Computed values

crystal	space group	system	experimental value	functional	result
YNiZn4 intermetallic	Cccm	-	-	DFT (r2SCAN)	density 7.17 g/cm³; energy above competing phases 30 meV/atom; cohesive energy 2.80 eV/atom; states at Fermi level 0.48 per eV per atom
CuHfVO5 (copper hafnium vanadium oxide)	P-1	-	-	DFT (r2SCAN)	density 7.49 g/cm³; energy above competing phases 63 meV/atom; cohesive energy 6.21 eV/atom; states at Fermi level 0.09 per eV per atom
Sc6Si	Cmcm	no spin	-	DFT (r2SCAN)	density 3.14 g/cm³; cohesive energy 4.36 eV/atom; states at Fermi level 1.01 per eV per atom
MgW2MoN6	P1	-	-	DFT (r2SCAN)	density 8.52 g/cm³; energy above competing phases 232 meV/atom; cohesive energy 5.68 eV/atom
RbNaCoMnSe3	P21/c	-	-	DFT (r2SCAN)	density 4.17 g/cm³; energy above competing phases 43 meV/atom; cohesive energy 3.44 eV/atom
ThTi6N2 (thorium titanium nitride)	P-421m	-	-	DFT (r2SCAN)	density 6.39 g/cm³; cohesive energy 5.79 eV/atom; states at Fermi level 0.634 per eV per atom
SnTaO4	Pnna	-	-	r2SCAN+rVV10	density 7.96 g/cm³; energy above competing phases 24 meV/atom; cohesive energy 6.43 eV/atom
Mg3RuO6 (magnesium ruthenium oxide)	R-3	-	-	DFT (r2SCAN)	density 4.20 g/cm³; energy above competing phases 59 meV/atom; cohesive energy 4.96 eV/atom; states at Fermi level 0.31 per eV per atom
LaNbO3 (lanthanum niobium oxide)	Pbca	-	-	DFT (r2SCAN)	density 6.55 g/cm³; energy above competing phases 0 meV/atom; cohesive energy 7.01 eV/atom
ScPtGe2As5	P-1	-	-	r2SCAN+rVV10	density 6.51 g/cm³; energy above competing phases 76 meV/atom; cohesive energy 4.26 eV/atom; states at Fermi level 0.05 per eV per atom
Sc2HfSi3O11	Pn-3	-	-	DFT (r2SCAN)	density 5.71 g/cm³; energy above competing phases 239 meV/atom; cohesive energy 6.72 eV/atom
MnP-type NiSi	Pnma	-	density = 5.97 g/cm³ (orthorhombic, calculated from X-ray lattice constants)	DFT (r2SCAN)	density 6.06 g/cm³; cohesive energy 5.14 eV/atom; states at Fermi level 0.248 per eV per atom
Rh2Si2Se	P21	-	-	r2SCAN+rVV10	density 7.21 g/cm³
Rb4SeS3	Cmmm	-	-	r2SCAN+rVV10	density 2.86 g/cm³; energy above competing phases 24 meV/atom; cohesive energy 2.99 eV/atom
MoGa2Si (molybdenum gallium silicide)	P4/nmm	-	-	DFT (r2SCAN)	density 7.17 g/cm³; energy above competing phases 188 meV/atom; cohesive energy 4.09 eV/atom; states at Fermi level 0.40 per eV per atom
BaAl2O3(TeO3)	P-1	-	-	DFT (r2SCAN)	density 4.82 g/cm³; energy above competing phases 69 meV/atom; cohesive energy 5.49 eV/atom